DFT results

r²SCAN run on amorphous InGaZnO4 (cooled at 270 K/ps), In atom (bonded to 4 O; to 5 O without the defect; 2.55 Å from the defect) at an O vacancy (charge 0; the missing O was bonded to 1 In and 2 Zn; nearest metals Zn at 1.7 Å, Zn at 1.7 Å, In at 2.5 Å, Ga at 3.6 Å and Zn at 3.6 Å) (remark: not checked against measurements; a learned potential made the glass; with the core hole its sign may differ) finished: initial-state indium 1s core-electron binding energy minus its mean value in the film without defects = 0.22 eV, ΔEB(In 1s, initial state) with respect to the same site in the defect-free cell = 0.36 eV
r²SCAN run on amorphous In-Ga-O with In:Ga = 1:1, In atom (bonded to 6 O; 3.87 Å from the defect) at an O vacancy (charge +2; the missing O was bonded to 2 In and 1 Ga; nearest metals Ga at 2.5 Å, In at 2.5 Å, In at 2.6 Å, Ga at 2.7 Å and In at 3.4 Å) (remark: not checked against measurements; a learned potential made the glass; without the cell's charged background, about 0.2 eV higher per unit of positive charge; with the core hole its sign may differ) finished: initial-state indium 1s core-electron binding energy minus its mean value in the film without defects = 0.00 eV, ΔEB(In 1s, initial state) with respect to the same site in the defect-free cell = -0.18 eV